First-principles data

Formula & Space group & Case & Theory & Remark & Result \\
\hline
AgZnVO$_4$ & I-4 & - & LDA & - & electron effective mass 1.29 electron masses \\
CdMgSSe & P-4m2 & - & r²SCAN+D4 & - & electron effective mass 0.20 electron masses \\
GaAl$_2$PAs$_2$ & I-4m2 & - & DD-r²SCANH & - & calculated smallest direct gap 2.325 eV \\
BaPdInSi2 & I4mm & - & r²SCAN+SOC & - & volume 23 Å³ per atom \\
PdNi2AgSn2 & Cmmm & - & MACE-MPA-0 (machine-learned potential) & - & formation energy -0.1 eV per atom \\
Mg4Pb2Se5S & C2/m & - & r²SCAN & - & calculated band gap 1.4 eV \\
Ta5VC3 & P3m1 & - & PBEsol & without LO-TO splitting & highest zone-center phonon 676 cm⁻¹ \\
Nb$_5$Mo$_3$ & P4/mmm & under an applied pressure of 4.5 GPa & PET-OMat-S (machine-learned potential) & - & lowest optical phonon at the zone centre (negative if imaginary) 52.11 cm⁻¹ \\
HfZr$_3$Sn$_2$N$_2$ & P3m1 & - & HSE06 & doubtful: it includes the strain energy of another functional's geometry & formation energy -1.2 eV per atom \\
CdZn$_3$Se$_3$Te & P3m1 & uniaxial strain ∥ [11-20]: +1.5%, transverse dimensions constant & r²SCAN & without LO-TO splitting & highest zone-center phonon 222 cm⁻¹ \\
ordered Hf$_{0.5}$Zr$_{0.5}$Mo & P4/mmm & - & PET-OMAD-S (machine-learned potential) & without LO-TO splitting & highest zone-center phonon 207 cm⁻¹ \\
Mg$_2$Co$_3$Ga & R-3m & biaxially strained by -2% in the (0001) plane & LDA (VWN) & - & magnetic moment 0.6 μB per atom \\
Zr2RuIn & P4/mmm & - & PET-OMat-S (machine-learned potential) & - & lowest optical phonon at the zone centre (negative if imaginary) 83.45 cm⁻¹ \\
Y$_5$In & P4/mmm & - & HISS & - & density of states within about 0.2 eV of the Fermi level 1.212 states/eV per atom \\
Sb$_4$AlNAs$_4$ & I-4 & in the unit cell of Sb$_4$GaNAs$_4$ & SG4 & - & calculated band gap 0.0 eV \\
ordered Na$_2$Se$_{0.25}$S$_{0.75}$ & Pm-3m & - & PBEsol & - & density 2.113 g/cm³; mean distance to the nearest neighbour 2.832 Å; lattice constant a 6.559 Å; mean distance from S to its 8 nearest neighbours 2.827 Å; mean distance from Se to its 8 nearest neighbours 2.881 Å \\